Y4Co7Si6 in Im-3m / r2SCAN meta-GGA / interband ε2 (3 eV) 11 / interband ε2 (5 eV) 8.0
La5RuTe4 in I4/m / r²SCAN+rVV10 / interband ε2 (0.5 eV) 15 / interband ε2 (0.75 eV) 12 / interband ε2 (1 eV) 8.6 / interband ε2 (1.25 eV) 4.6 / interband ε2 (1.5 eV) 4.4 / interband ε2 (2 eV) 6.0
orthorhombic intermetallic YAg<sub>2</sub>Zn<sub>10</sub> in Fmmm, No. 69 / r2SCAN meta-GGA / interband ε2 (3 eV) 15 / interband ε2 (5 eV) 4.6
tetragonal intermetallic CaMg<sub>4</sub>Au<sub>2</sub> in P4<sub>2</sub>/mnm, No. 136 / r2SCAN meta-GGA / interband ε2 (0.5 eV) 67 / interband ε2 (0.75 eV) 81 / interband ε2 (1 eV) 57 / interband ε2 (1.25 eV) 30 / interband ε2 (1.5 eV) 26 / interband ε2 (2 eV) 14
orthorhombic palladium copper germanide (Pd<sub>3</sub>CuGe<sub>2</sub>) in Ibam, No. 72 / r2SCAN meta-GGA / interband ε2 (3 eV) 13 / interband ε2 (5 eV) 7.2
tetragonal intermetallic RhPtZnAl in P4mm, No. 99 / r2SCAN meta-GGA / interband ε2 (3 eV) 9.8 / interband ε2 (5 eV) 5.6
Sb3Se4 in C2/m / r²SCAN+rVV10 / interband ε2 (0.5 eV) 7.1 / interband ε2 (0.75 eV) 14 / interband ε2 (1 eV) 23 / interband ε2 (1.25 eV) 20 / interband ε2 (1.5 eV) 18 / interband ε2 (2 eV) 24
CaPdAuSi2 in I-4m2 / r2SCAN meta-GGA / interband ε2 (3 eV) 9.7 / interband ε2 (5 eV) 6.5